First-principles data

Task: estimate the r²SCAN+rVV10 result for zinc aluminate spinel in Fd-3m.
Answer: energy separation to the next conduction band at the CBM 3.48 eV, closest approach in energy of the top valence band to the next lower band around the VBM 0.00 eV, effective hole mass m<sub>h</sub>* along the direction of smallest mass 1.81 mₑ, highest hole effective mass in any crystal direction 1.81 mₑ, absolute VBM offset between spin channels 0.00 eV and energy separation to the next band at the valence band maximum 0.00 eV

Q: What does r²SCAN+rVV10 give for GaAlTeO<sub>6</sub> in P4<sub>2</sub>nm?
A: The energy separation to the next conduction band at the CBM is 1.51 eV, the closest approach in energy of the top valence band to the next lower band around the VBM is 0.48 eV, the effective hole mass m<sub>h</sub>* along the direction of smallest mass is 1.30 mₑ, the highest hole effective mass in any crystal direction is 1.81 mₑ, the absolute VBM offset between spin channels is 0.00 eV and the energy separation to the next band at the valence band maximum is 0.85 eV.

Q: What does r2SCAN give for NaTbP<sub>2</sub>S<sub>6</sub> in P-1?
A: The energy separation to the next conduction band at the CBM is 0.60 eV, the closest approach in energy of the top valence band to the next lower band around the VBM is 0.06 eV, the effective hole mass m<sub>h</sub>* along the direction of smallest mass is 1.06 mₑ, the highest hole effective mass in any crystal direction is 9.58 mₑ, the absolute VBM offset between spin channels is 0.00 eV and the energy separation to the next band at the valence band maximum is 0.52 eV.

Task: estimate the r2SCAN result for Cu<sub>2</sub>CdSiSe<sub>2</sub>S<sub>2</sub> in C2.
Answer: energy separation to the next conduction band at the CBM 0.99 eV, closest approach in energy of the top valence band to the next lower band around the VBM 0.01 eV, effective hole mass m<sub>h</sub>* along the direction of smallest mass 0.71 mₑ, highest hole effective mass in any crystal direction 1.78 mₑ, absolute VBM offset between spin channels 0.00 eV and energy separation to the next band at the valence band maximum 0.02 eV

Task: estimate the r²SCAN+rVV10 result for half-Heusler ScNiBi in F-43m.
Answer: energy separation to the next conduction band at the CBM 1.54 eV, closest approach in energy of the top valence band to the next lower band around the VBM 0.00 eV, effective hole mass m<sub>h</sub>* along the direction of smallest mass 0.38 mₑ, highest hole effective mass in any crystal direction 0.38 mₑ, absolute VBM offset between spin channels 0.00 eV and energy separation to the next band at the valence band maximum 0.00 eV

Q: What does r²SCAN+rVV10 give for gallium tin oxide (Ga<sub>4</sub>SnO<sub>8</sub>) in C2/m?
A: The energy separation to the next conduction band at the CBM is 3.09 eV, the closest approach in energy of the top valence band to the next lower band around the VBM is 0.15 eV, the effective hole mass m<sub>h</sub>* along the direction of smallest mass is 2.51 mₑ, the highest hole effective mass in any crystal direction is 13.06 mₑ, the absolute VBM offset between spin channels is 0.00 eV and the energy separation to the next band at the valence band maximum is 0.54 eV.

Q: What does r²SCAN+rVV10 give for Nb2MoO8 in P1?
A: The energy separation to the next conduction band at the CBM is 0.41 eV, the closest approach in energy of the top valence band to the next lower band around the VBM is 0.01 eV, the effective hole mass m<sub>h</sub>* along the direction of smallest mass is 1.10 mₑ, the highest hole effective mass in any crystal direction is 28.23 mₑ, the absolute VBM offset between spin channels is 0.00 eV and the energy separation to the next band at the valence band maximum is 0.05 eV.

Task: estimate the r²SCAN+rVV10 result for thallium lead chromium oxide (Tl<sub>2</sub>PbCr<sub>2</sub>O<sub>8</sub>) in R-3m.
Answer: energy separation to the next conduction band at the CBM 0.00 eV, closest approach in energy of the top valence band to the next lower band around the VBM 0.33 eV, effective hole mass m<sub>h</sub>* along the direction of smallest mass 1.45 mₑ, highest hole effective mass in any crystal direction 5.59 mₑ, absolute VBM offset between spin channels 0.00 eV and energy separation to the next band at the valence band maximum 0.92 eV

Task: estimate the r²SCAN+rVV10 result for wurtzite lithium bromide.
Answer: energy separation to the next conduction band at the CBM 2.05 eV, closest approach in energy of the top valence band to the next lower band around the VBM 0.00 eV, effective hole mass m<sub>h</sub>* along the direction of smallest mass 1.04 mₑ, highest hole effective mass in any crystal direction 3.42 mₑ, absolute VBM offset between spin channels 0.00 eV and energy separation to the next band at the valence band maximum 0.07 eV

Task: estimate the r²SCAN+rVV10 result for bismuth gallium oxide (BiGaO<sub>3</sub>) in Pcca.
Answer: energy separation to the next conduction band at the CBM 1.86 eV, closest approach in energy of the top valence band to the next lower band around the VBM 0.09 eV, effective hole mass m<sub>h</sub>* along the direction of smallest mass 1.33 mₑ, highest hole effective mass in any crystal direction 1.92 mₑ, absolute VBM offset between spin channels 0.00 eV and energy separation to the next band at the valence band maximum 0.56 eV

Task: estimate the r²SCAN+rVV10 result for normal spinel magnesium aluminate.
Answer: energy separation to the next conduction band at the CBM 2.84 eV, closest approach in energy of the top valence band to the next lower band around the VBM 0.00 eV, effective hole mass m<sub>h</sub>* along the direction of smallest mass 3.76 mₑ, highest hole effective mass in any crystal direction 3.76 mₑ, absolute VBM offset between spin channels 0.00 eV and energy separation to the next band at the valence band maximum 0.07 eV

Task: estimate the r²SCAN+rVV10 result for C2N2 in Pbca.
Answer: energy separation to the next conduction band at the CBM 0.26 eV, closest approach in energy of the top valence band to the next lower band around the VBM 0.01 eV, effective hole mass m<sub>h</sub>* along the direction of smallest mass 2.93 mₑ, highest hole effective mass in any crystal direction 6.61 mₑ, absolute VBM offset between spin channels 0.00 eV and energy separation to the next band at the valence band maximum 0.07 eV

Task: estimate the r²SCAN+rVV10 result for half-Heusler ScPtSb in F-43m.
Answer: energy separation to the next conduction band at the CBM 0.79 eV, closest approach in energy of the top valence band to the next lower band around the VBM 0.00 eV, effective hole mass m<sub>h</sub>* along the direction of smallest mass 0.35 mₑ, highest hole effective mass in any crystal direction 0.35 mₑ, absolute VBM offset between spin channels 0.00 eV and energy separation to the next band at the valence band maximum 0.00 eV

Task: estimate the r²SCAN+rVV10 result for CdAlSbSe in R3m.
Answer: energy separation to the next conduction band at the CBM 1.50 eV, closest approach in energy of the top valence band to the next lower band around the VBM 0.00 eV, effective hole mass m<sub>h</sub>* along the direction of smallest mass 0.31 mₑ, highest hole effective mass in any crystal direction 1.92 mₑ, absolute VBM offset between spin channels 0.00 eV and energy separation to the next band at the valence band maximum 0.00 eV

Task: estimate the r²SCAN+rVV10 result for beta-sodium gallate.
Answer: energy separation to the next conduction band at the CBM 3.76 eV, closest approach in energy of the top valence band to the next lower band around the VBM 0.00 eV, effective hole mass m<sub>h</sub>* along the direction of smallest mass 1.53 mₑ, highest hole effective mass in any crystal direction 6.62 mₑ, absolute VBM offset between spin channels 0.00 eV and energy separation to the next band at the valence band maximum 0.05 eV

Task: estimate the r2SCAN result for RbBiSiS4 in P21/c.
Answer: energy separation to the next conduction band at the CBM 0.11 eV, closest approach in energy of the top valence band to the next lower band around the VBM 0.00 eV, effective hole mass m<sub>h</sub>* along the direction of smallest mass 1.27 mₑ, highest hole effective mass in any crystal direction 7.47 mₑ, absolute VBM offset between spin channels 0.00 eV and energy separation to the next band at the valence band maximum 0.10 eV